Simulation summary

## Ta4NiSi [P4/mcc]
r2SCAN results
vF (rms): 2.32 10⁵ m/s